{"formula": "Fe2Al3Si", "sg": "Fd-3m", "case": "Tl dopant on an Al site (TlAl), sublattice concentration 1/12", "xc": "r2SCAN+rVV10", "substitution energy [eV]": 2.31}